Simulation summary

| formula | system | method | remark | E_C − E_vac,top at 0.53 of the Γ→K path [eV] | CBM weight on layer 1 from the bottom [%] | CBM weight on layer 2 from the bottom [%] | CBM weight on layer 3 from the bottom [%] | CBM weight on layer 4 from the bottom [%] | CBM weight on layer 5 from the bottom [%] |
|---|---|---|---|---|---|---|---|---|---|
| AbA BaB AbA BaB AbA-stacked 5-layer WS2 | sites lettered from the bottom, anions in capitals | r2SCAN+rVV10 | not checked against measurements | -4.104 | 8 | 25 | 33 | 25 | 8 |